Simulation summary

crystal, space group, case, functional, remark, result
amorphous In-Zn oxide (In:Zn = 1:2), -, "O atom (bonded to 3 In and 2 Zn at 2.06 to 2.54 Å), defect-free, quenched sample 2", HSE06 on r²SCAN geometries, such values missed their lab check; a learned potential made the glass, C_Q(¹⁷O) -1.40 MHz
gaseous NiCp2⁺, -, "doublet, cation of: bis(cyclopentadienyl)nickel", ωB97X-D3(BJ), a structure keeps a stray imaginary mode, charge on the Ni atom from Hirshfeld population analysis (HPA) 0.24 e; net charge on each Cp ligand from Hirshfeld population analysis 0.38 e; Ni Hirshfeld spin population 0.65; Hirshfeld spin population on each cyclopentadienyl ligand 0.17
Cl segregated to the coincidence interface between Mo(001) and TiN(001), -, "one solute atom per 0.79 nm², matched at 8:9 surface cells, rotated by 45°, TiN strained by -0.7% and -0.7%", RPBE, "not checked against measurements; an idealized interface, with no sites tried inside the TiN", "E_seg,min (from a bulk Mo substitutional site, negative if bound) -2.91 eV"
wolfram (W), "Im-3m, no. 229", "surface step with line direction [1-11] on the (110) plane, unreconstructed, one layer high, from the vicinal (5 4 -1) surface with terraces 11.6 Å wide", PBEsol, such dipoles came out smaller than the few measured ones, step dipole per period along the edge (positive values lower the work function) 0.167 D
amorphous Al2O3 with 7.2 OH per nm², -, "Cl atom (bonded to Hf; accepting an H bond from O; Cl-Hf 2.50 Å) of intact adsorbed HfCl4, coverage 0.90 per nm²", HSE06 ΔSCF on r²SCAN+rVV10 geometries, "not checked against measurements; one small patch, and a learned potential made the glass; the surface is metastable, as it has a lower form; a bond of the surface opens", "EB(Cl 2p3/2) − EB(Cl 2p3/2, Cl bonded to Hf in HfCl4 gas) -2.69 eV"
AbBcA BaCcB-stacked α-In2Se3 bilayer with the fourfold-coordinated sides facing outward, -, "sites lettered from the bottom, anions in capitals, doped by two symmetric gates, carriers at 300 K, atoms held fixed, steps are vacuum above minus below, each extrapolated to the plane midway between the outermost atoms", rev-vdW-DF2 with spin-orbit coupling, the same calculation in r2SCAN+rVV10 missed its lab check, electrostatic potential difference across the stack at an electron concentration of 3×10¹³ cm⁻² 21.2 mV
clean Si(001)-(2×1) surface, -, "reaction AsH2C(CH3)3(g) → AsHC(CH3)3* + H* (dissociative adsorption) at neighbouring atoms of two dimers in one row (bare Ge and bare Ge), 2.36 nm² cell", transition-state theory on rev-vdW-DF2//r²SCAN+rVV10, r2SCAN+rVV10 missed its lab check on barriers; the path was followed in a higher electronic state, log10 of the rate constant in s⁻¹ from the adsorbed state at 400 °C 8.7; log10 of the rate constant in s⁻¹ from the adsorbed state at 600 °C 9.7; log10 of the rate constant in s⁻¹ from the adsorbed state at 800 °C 10.3; log10 of the rate constant in s⁻¹ from the adsorbed state at 1000 °C 10.7
wurtzite zinc monoxide, -, "magnesium–hydrogen complex (Mg_Zn–H_i), charge +1", r2SCAN, such values missed their lab check, "initial-state O 1s BE shift vs. pristine bulk (one atom, 5.1 Å from defect center) 0.68 eV"